Simulation summary

Task: estimate the r2SCAN result for Mg substituting for Mn in L12 MnNi3 [Pm-3m] (25% Mg).
Answer: DOS within ~0.4 eV of EF 0.659 states/eV per atom, spin polarization P close to the Fermi level -37.50 %, net spin magnetisation per cell 17.56 Bohr magnetons and largest local spin magnetic moment μ_spin 3.589 Bohr magnetons

Task: estimate the r2SCAN+rVV10 result for a neutral manganese-on-gold antisite (Mn_{Au}) (site 3 of 5) in MnAu₁₂Ag₃ [P4/mmm] (32-atom cell, μi = μi(pure element)) (remark: doubtful: it includes the strain energy of another functional's geometry).
Answer: defect formation enthalpy ΔHf -0.52 eV

Q: What does HISS give for substitutional strontium on the terbium site (Sr_{Tb}) in Ba₃Tb₂O₅Cl₂ [I4/mmm] (on 1 of 4 sublattice sites)?
A: The computed energy gap between occupied and unoccupied states is 1.555 eV, the net spin magnetisation per cell is 19 Bohr magnetons and the largest local spin magnetic moment μ_spin is 6.583 Bohr magnetons.

Task: estimate the PBEsol result for the (0001) Sc₃Zr surface [P6₃/mmc] (10.1 Å thick).
Answer: DOS within ~0.2 eV of EF 2.075 states/eV per atom

Q: What does GAM give for the (1 1 0) Ni₃InAl₂ surface [P4/mmm] (6.2 Å thick) (remark: doubtful: it includes the strain energy of another functional's geometry)?
A: The specific surface energy is 1.74 J/m².

Task: estimate the PBEsol result for substitutional cobalt on the platinum site (Co_{Pt}) (site 3 of 4) in Sc₂Pt₉Bi [P4/mmm] (on 1 of 18 sublattice sites).
Answer: DOS within ~0.4 eV of EF 0.547 states/eV per atom, spin polarization P close to the Fermi level -16.20 %, net spin magnetisation per cell 2.008 Bohr magnetons and largest local spin magnetic moment μ_spin 1.518 Bohr magnetons

Q: What does PBEsol give for the (10-10) surface of Zr3Rh2PdAl3 [P-62m] (6.2 Å film)?
A: The work function Φ is 3.77 eV.

Q: What does PBEsol give for ordered GaP₀.₅As₀.₅ [P1] (biaxial ε∥ = +2% in (010) ∥ {110}_cubic)?
A: The unit cell dimension a is 3.882 Å, the b-axis lattice constant is 6.909 Å and the c is 6.930 Å.

Task: estimate the r2SCAN+SOC result for the (1 0 0) Pb₄CdS₅ surface [I4/m] (9.2 Å thick).
Answer: specific surface energy 0.34 J/m²

Q: What does HSE06 give for ordered HgSn₀.₅Si₀.₅As₂ [I4̄]?
A: The computed band gap is 0.00 eV.

Task: estimate the HSE06 result for a neutral cobalt-on-boron antisite (Co_{B}) in TlCoB₂O₆ [R3̄] (30-atom supercell).
Answer: computed maximum gap around the Fermi energy 3.004 eV and computed energy gap between occupied and unoccupied states 3.004 eV

Task: estimate the DD-RSH-CAM result for Sc₂Zn₂O₅ [R3m].
Answer: computed maximum gap around the Fermi energy 5.680 eV and computed energy gap between occupied and unoccupied states 5.680 eV

Task: estimate the HSE06 result for EuZn2Sn2 [P4/nmm].
Answer: DOS within ~0.2 eV of EF 0.154 states/eV per atom, spin polarization P close to the Fermi level 6.19 % and largest local spin magnetic moment μ_spin 7.000 Bohr magnetons

Task: estimate the PBEsol result for substitutional germanium on the carbon site (Ge_{C}) in Si₁₁C [P3m1] (on 1 of 4 sublattice sites).
Answer: DOS within ~0.4 eV of EF 0.087 states/eV per atom

Task: estimate the HSE06 result for a neutral barium vacancy (V_{Ba}) in Ba₂CuWO₆ [I4/mmm] (30-atom supercell) (remark: doubtful).
Answer: computed maximum gap around the Fermi energy 1.056 eV

Q: What does SevenNet-l3i5 (machine-learned potential) give for ordered Ba₂Si₀.₅Ge₀.₅ [R3̄m]?
A: The G_VRH is 7.08 GPa, the isotropic Young's modulus in the Voigt–Reuss–Hill (VRH) scheme is 19.16 GPa, the elastic constant C11 is 30.46 GPa, the elastic constant C12 is 15.12 GPa, the elastic constant C13 is 18.95 GPa and the elastic constant C33 is 27.86 GPa.